DFT results

Zr₆PtSb₂ (P31m) | optB88-vdW | N(E) within ~0.4 eV of EF 0.772 states/eV per atom